First-principles data

According to r²SCAN, the (101) facet of orthorhombic ordered Cu2Se2.5S0.5 in #59 has a specific surface energy of 0.34 J/m2.